PBEsol run on layered lithium niobite, +3% uniaxial strain along [11-20] finished: lowest ω_opt(Γ) (< 0 if imaginary) = 65.83 cm-1
r²SCAN run on CdSrCs₂Cl₆ (Fm3̄m), -1.6% biaxial strain in the (110) plane (remark: without LO-TO splitting) finished: highest phonon wavenumber at q = 0 (without LO–TO splitting) = 292 cm-1
PET-OMAD-S (machine-learned potential) run on GaSc₂N₃ (P2₁/m) finished: B_0 = 208 GPa
PBEsol run on MgSc₂Si₂ (P4/mbm) finished: C44 = 92.22 GPa, ν_H = 0.207, polycrystalline longitudinal sound velocity = 7.582 km/s, polycrystalline shear wave velocity = 4.610 km/s, Debye temperature derived from elastic moduli = 576.8 K
PBEsol run on TiAl2Si (I4/mmm) finished: density = 3.663 g cm⁻³, average distance from each atom to its closest neighbor = 2.624 Å, cell parameter a = 3.711 Å, cell parameter along the c axis = 8.551 Å, mean Ti-site bond distance (CN = 12) = 2.762 Å
r²SCAN run on LaLuCu2O2Se2 (P4mm), -2.4% uniaxial strain along [100], other dimensions held (remark: without LO-TO splitting) finished: highest phonon wavenumber at q = 0 (without LO–TO splitting) = 513 cm-1
HSE06 run on PdFeMn₂ (Pmm2), at 4 GPa (remark: doubtful: the cells may be in different spin or electronic states, so their differences needn't come from the stated change; without LO-TO splitting) finished: highest phonon wavenumber at q = 0 (without LO–TO splitting) = 278 cm-1
r²SCAN run on TlPS₂Se₂ (C2) finished: ΔE_f = -0.24 eV/atom